| Crystal | Space group | Theory | E_f [eV atom⁻¹] |
|---|---|---|---|
| LiTlTaP₃ (lithium thallium tantalum phosphide) | Ama2, no. 40 | PBEsol | -0.14 |